Calculated properties

tetragonal Sn2HfO4 in P42/mbc; r2SCAN meta-GGA; volumetric mass density 6.615 g/cm3; mean nearest-neighbour (NN) spacing 2.103 Å; a-axis lattice constant 8.765 Å; lattice parameter c 6.273 Å; average distance from the Hf site to its 6 nearest neighbors 2.092 Å
tetragonal Ti3Fe2Zn in P4/mmm; r²SCAN+rVV10; volume 13.4 Å^3/atom
MgThIBr5 in Cm; HSE06+D3(BJ); electron band mass 1.08 m0
hexagonal Cr3N in P6322; MS-B86bl; electronic DOS in a window of about ±0.2 eV centered on the Fermi energy 0.917 states/eV per atom
orthorhombic SrPtO3 in Cmcm; PET-OMAD-S (machine-learned potential); volume 12.3 Å^3/atom
orthorhombic HfTiW in Imma; SCAN; electronic DOS in a window of about ±0.2 eV centered on the Fermi energy 1.537 states/eV per atom
rhombohedral Ga3Al5As4Sb4 in R3m; DFT (PBEsol); softest optical mode frequency at q = 0 (negative if unstable) 26.02 cm^-1; direction-averaged lattice contribution to the thermal conductivity at room temperature 17.33 W/m·K; κL (⊥ c, 300 K) 19.87 W/m·K; lattice contribution to the c-axis thermal conductivity at room temperature 12.25 W/m·K; average κL at room temperature (isotopically pure) 17.55 W/m·K
tetragonal CsRbGeBr4 in I4mm, (110) biaxial strain, ε = +1%; DFT (PBEsol) (remark: doubtful); one-third of the trace of the high-frequency dielectric tensor 5.261; long-wavelength refractive index n∞ averaged over polarisation directions 2.294
orthorhombic Ba3CaIr2Ag2N2 in Fmmm; LAK (remark: doubtful: it includes the strain energy of another functional's geometry); E_f -0.53 eV atom⁻¹
AgAlTe2 in I-42d, -0.8% biaxial strain in the (110) plane; LMBJ; theoretical Eg^dir 2.002 eV [lab value: unstrained AgAlTe2 (chalcopyrite, I-42d): band gap 2.27 eV (direct)]
body-centered cubic Au; HSE06 hybrid DFT; electronic DOS in a window of about ±0.2 eV centered on the Fermi energy 0.238 states/eV per atom; mean Fermi speed 16.50 10⁵ m/s
cubic perovskite BaMoO3 in Pm-3m; r2SCAN meta-GGA; a-axis lattice constant 4.039 Å; volumetric mass density 7.090 g/cm3; mean nearest-neighbour (NN) spacing 2.187 Å; minimum first-shell coordination distance d_min of O 2.019 Å; largest O–ligand distance in the first coordination shell 2.019 Å [lab value: a = 4.04 Å (cubic perovskite), density 7.079 g/cm³ (perovskite type, X-ray cell volume)]
rhombohedral AuGaS2 in R-3m; PET-OMAD-S (machine-learned potential) (remark: without LO-TO splitting); highest Γ-point phonon frequency 439 cm^-1
cubic YRhPdIn in F-43m; WC; electronic DOS in a window of about ±0.2 eV centered on the Fermi energy 0.680 states/eV per atom; mean Fermi speed 4.803 10⁵ m/s
tetragonal Hf4ZrN4 in I4/m; r2SCAN meta-GGA; volume 13.0 Å^3/atom
Ga2AlAsSb2 in Imm2; r2SCAN meta-GGA (remark: doubtful); electron band mass 0.21 m0